First-principles data

Crystal	Symmetry	Case	Method	Remark	Result
RhCo	P3m1	-	PET-OMat-S (machine-learned potential)	not the ground state	Hill shear modulus 110.7 GPa; Hill-averaged Young's modulus 281.4 GPa; elastic constant C11 373.6 GPa; elastic constant C12 138.1 GPa; elastic constant C13 109.7 GPa; elastic constant C33 387.1 GPa
TiRu2Al	Fm-3m	on the lattice of TiNi2Al	SevenNet-l3i5 (machine-learned potential)	-	Hill shear modulus 83.07 GPa; Hill-averaged Young's modulus 230.9 GPa; elastic constant C11 478.3 GPa; elastic constant C12 284.9 GPa; elastic constant C44 75.08 GPa; Hill-averaged Poisson ratio 0.390